We ran r²SCAN on orthorhombic Ca2MgPd2 [Immm] ((001) plane strained biaxially by +2.4%) (remark: without LO-TO splitting) and found that its highest-frequency Γ mode without LO–TO splitting is 251 1/cm.
We ran GGA-PBEsol on tetragonal LaIr2GeSi [I4mm] (remark: without LO-TO splitting) and found that its highest-frequency Γ mode without LO–TO splitting is 379 1/cm.